First-principles data

With GGA-PBEsol, we obtain for FePdPt2Ni4 [#115] a ΔHf of -0.09 eV atom⁻¹.